DFT results

GGA-PBEsol predicts that Al2AsP (P3m1, #156) has a length of lattice vector a of 3.939 Å, a lattice parameter c of 19.30 Å, a mass density of 3.070 g/cm³ and a mean distance to the closest neighbouring atom of 2.395 Å.
GGA-PBE gives wurtzite SeZn (P63mc, #186) (under biaxial strain of +3% in the (0001) plane, other dimensions fixed) an E(ε) − E(0) of 14.20 meV per atom and a half-trace of the in-plane stress tensor (compression negative) of 3.598 GPa.
GLLB-SC gives O8Si3Sn (C2/m, #12) (under biaxial strain of -3% in the (010) plane, other dimensions fixed) a calculated minimum direct band gap of 6.875 eV.
GGA-PBEsol predicts that tungsten vanadium nitride (W2VN3) (P-6, #174) (fixed Ta2VN3 cell) has a mean distance to the closest neighbouring atom of 2.024 Å and a mean first-shell distance at the W site of 2.073 Å.